DFT results

transition-state theory on r2SCAN+rVV10 predicts that the reaction Ga-O-H* + GaMe3 → Ga-O-GaMe2* + CH4 (next cycle's ligand exchange; following O-H* + GaMe3 → O-GaMe2* + CH4 and then O-GaMe2* + H2O → O-GaMe(OH)* + CH4 and then O-GaMe(OH)* + H2O → O-Ga(OH)2* + CH4; the grafted Ga is bonded to one O and one OH of the surface) on SiO2(101) (α-cristobalite, 4.9 single silanols/nm²) (simulation cell of area 1.63 nm²) (remark: this method missed its lab check on barriers; a higher saddle may lie on the way; a lower path may exist; the starting surface has a lower form) has a log10 of the rate of crossing the barrier in s⁻¹ (from the gas at 1 Torr, per free site, 100 °C) of 0.7, a log10 of the rate of crossing the barrier in s⁻¹ (from the gas at 1 Torr, per free site, 200 °C) of 0.8, a log10 of the rate of crossing the barrier in s⁻¹ (from the gas at 1 Torr, per free site, 300 °C) of 0.8, a log10 of the rate of crossing the barrier in s⁻¹ (from the gas at 1 Torr, per free site, 400 °C) of 0.9, a log10 of the rate constant of crossing the barrier in s⁻¹ (from the adsorbed state, 100 °C) of 1.0 and a log10 of the rate constant of crossing the barrier in s⁻¹ (from the adsorbed state, 200 °C) of 3.7.